Simulation summary

palladium dioxide in Pnma, orthorhombic / GGA-PBE / density: 6.70 g/cm³ / energy above competing phases: 23 meV/atom / cohesive energy: 3.66 eV/atom [measured: PdO2 (rutile, P42/mnm): density 7.44 g/cm³ (powder, pycnometric)]
PbAlSnBr7 in P3, trigonal / optB86b-vdW / density: 4.30 g/cm³ / energy above competing phases: 64 meV/atom
MnPd3 in Fm-3m, cubic / r²SCAN / density: 10.27 g/cm³ / energy above competing phases: 69 meV/atom / cohesive energy: 4.18 eV/atom / states at Fermi level: 0.28 per eV per atom
Sc3PtAu2In3 in P-62m, hexagonal, non-spin-polarized / r²SCAN / density: 9.85 g/cm³ / cohesive energy: 4.38 eV/atom / states at Fermi level: 0.38 per eV per atom
MgFeO2 in I41/a, tetragonal / r2SCAN+U / density: 4.76 g/cm³ / energy above competing phases: 16 meV/atom
La2Ir3Si3 in I-4m2, tetragonal / GGA-PBE / density: 10.10 g/cm³ / energy above competing phases: 36 meV/atom / cohesive energy: 6.50 eV/atom / states at Fermi level: 0.53 per eV per atom
Cu2FeO4 in I41/amd, tetragonal / r²SCAN / density: 5.80 g/cm³ / energy above competing phases: 13 meV/atom / cohesive energy: 4.43 eV/atom / states at Fermi level: 0.43 per eV per atom
potassium hexafluorotantalate in P42/mcm, tetragonal / r²SCAN / density: 4.14 g/cm³ / energy above competing phases: -42 meV/atom / cohesive energy: 5.27 eV/atom
Li3CoNbO5 in P1, triclinic / r2SCAN+U / density: 4.53 g/cm³ / energy above competing phases: 31 meV/atom
NiV5N4 in P-6m2, hexagonal / GGA-PBE / density: 6.49 g/cm³ / energy above competing phases: 125 meV/atom / cohesive energy: 6.16 eV/atom / states at Fermi level: 0.82 per eV per atom
PdCu2 in I4/mmm, tetragonal / r²SCAN / density: 10.24 g/cm³ / energy above competing phases: 14 meV/atom / cohesive energy: 4.06 eV/atom / states at Fermi level: 0.26 per eV per atom
LiRhGe in P4/nmm, tetragonal / GGA-PBE / density: 5.96 g/cm³ / energy above competing phases: -49 meV/atom / cohesive energy: 4.26 eV/atom / states at Fermi level: 0.21 per eV per atom
potassium hexafluoroniobate in Fm-3m, cubic / GGA-PBE / density: 2.08 g/cm³ / energy above competing phases: -65 meV/atom / cohesive energy: 5.04 eV/atom
ScPt2Be in Amm2, orthorhombic / r²SCAN / density: 12.24 g/cm³ / energy above competing phases: 181 meV/atom / cohesive energy: 5.71 eV/atom / states at Fermi level: 0.31 per eV per atom
Ba2C2O in P-3m1 / GGA-PBE / density: 4.75 g/cm³ / energy above competing phases: 192 meV/atom / cohesive energy: 5.38 eV/atom
CdAlSbTe in R3m / r2SCAN+rVV10 / density: 5.11 g/cm³ / energy above competing phases: 15 meV/atom / cohesive energy: 2.96 eV/atom
LiTiF4 in I41/a, tetragonal / r²SCAN / density: 3.67 g/cm³ / energy above competing phases: 24 meV/atom / cohesive energy: 5.11 eV/atom
high-temperature Ru2Ge3 / r²SCAN / density: 9.14 g/cm³ / energy above competing phases: 6 meV/atom / cohesive energy: 5.17 eV/atom [measured: Ru2Ge3 (orthorhombic, Pbcn): density 9.23 g/cm³]
MnFeRh2 in Fm-3m, cubic / r²SCAN / density: 9.55 g/cm³ / cohesive energy: 5.06 eV/atom / states at Fermi level: 0.288 per eV per atom
Ba2NdBiO6 in P21/c, monoclinic / GGA-PBE / density: 7.02 g/cm³ / energy above competing phases: -62 meV/atom
CsMnAs in P4/nmm, tetragonal / r²SCAN / density: 4.94 g/cm³ / cohesive energy: 2.92 eV/atom
Pa2GeAsTe2 in P42/mmc / r²SCAN / density: 9.41 g/cm³ / energy above competing phases: 4 meV/atom / cohesive energy: 4.97 eV/atom / states at Fermi level: 0.61 per eV per atom
NaLuSi2O4(OH)4 in C2, monoclinic / r2SCAN+rVV10 / density: 4.41 g/cm³ / energy above competing phases: 36 meV/atom / cohesive energy: 5.33 eV/atom
CsFeZrSe3 in Cmcm, orthorhombic / r2SCAN+rVV10 / density: 5.37 g/cm³ / cohesive energy: 4.57 eV/atom / states at Fermi level: 0.223 per eV per atom